Computed values

| Crystal | Case | Functional | Remark | Result |
|---|---|---|---|---|
| vacuum-separated HfO$_2$ (010) slab containing 6 cation planes and constructed from the antipolar orthorhombic structure (space group Pbca) | indexing cell 10.0 × 5.2 × 5.0 Å, biaxial strain: +1.5%, adsorbates: none | PBEsol on r2SCAN+rVV10 geometries | not checked against measurements; it may have no barrier to the lower form; only metastable | surface energy γ (mean of both faces, relative to the equally strained crystal) 1.64 J/m²; E$_{rel}$ (ref. bulk m-phase, P21/c, at zero strain) 503.4 meV per cation; magnitude of the vacuum potential step across the slab 0.00 eV |
| freestanding Hf$_{0.5}$Zr$_{0.5}$O$_2$ membrane with (111) faces and 2 cation layers, derived from the centrosymmetric Pbcn polymorph | clean slab, Hf and Zr on alternating planes, indexed to a 4.9 × 5.7 × 5.2 Å bulk cell | r2SCAN+rVV10 | not checked against measurements; it may have no barrier to the lower form; only metastable | surface energy γ (mean of both faces) 1.56 J/m²; energy relative to the most stable structure found for this film 68 meV per cation; magnitude of the vacuum potential step across the slab 0.21 eV |
| freestanding ZrO$_2$ membrane with (100) faces and 6 cation layers, derived from the centrosymmetric Pbcn polymorph | each surface loses 1 O per 29 Å² cell and gains 2 F per O lost, hkl referred to a 5.0 × 5.6 × 5.2 Å cell | r2SCAN+rVV10 | not checked against measurements; the Pbcn crystal isn't quite a minimum | surface energy γ (mean of both faces, relative to the crystal and free HF and H2O at 0 K) 0.52 J/m²; E$_{rel}$ w.r.t. bulk monoclinic P21/c, HF(g) and H$_2$O(g) at 0 K 299.4 meV per cation; magnitude of the vacuum potential step across the slab 0.02 eV |
| free-standing SnO$_2$(001) (α-PbO$_2$-type parent phase, Pbcn, No. 60, thickness of 3 cation layers) | Miller indices referred to a 4.7 × 5.7 × 5.2 Å cell, clean surface | one-shot HSE06 on r2SCAN+rVV10 orbitals and geometries | not checked against measurements | surface energy γ (mean of both faces) 1.61 J/m²; energy above the bulk P42/mnm rutile phase 968.9 meV per cation; bulk energy of the corresponding polymorph with respect to rutile (P42/mnm) 59.5 meV per cation |
| a free-standing (11-20) film of 10 cation layers cut from α (corundum, R-3c) Ga2O3 | indexed on a 5.0 × 5.0 × 13.4 Å cell, bare | r2SCAN+rVV10 | not checked against measurements | surface energy γ (mean of both faces) 1.91 J/m²; relative energy vs. the bulk β-C2/m structure 229.1 meV per cation; energy of the bulk phase the film was cut from, relative to β (C2/m) -1.3 meV per cation; magnitude of the vacuum potential step across the slab 0.00 eV |
| a free-standing (111) film of 5 cation layers cut from cubic (fluorite, Fm-3m) CeO2 | with 1 × (O replaced by 2 Cl) on each face per 51 Å² cell | LDA on r2SCAN+rVV10 geometries | not checked against measurements | surface energy γ (mean of both faces, relative to the crystal and free HCl and H2O at 0 K) 0.41 J/m²; energy relative to the bulk cubic (fluorite, Fm-3m) phase and free HCl and H2O at 0 K 130.9 meV per cation; total-energy change per oxygen atom of the bare film replaced by 2 Cl, with uptake of HCl and release of H$_2$O (exothermic if negative) -1.936 eV; magnitude of the vacuum potential step across the slab 0.00 eV |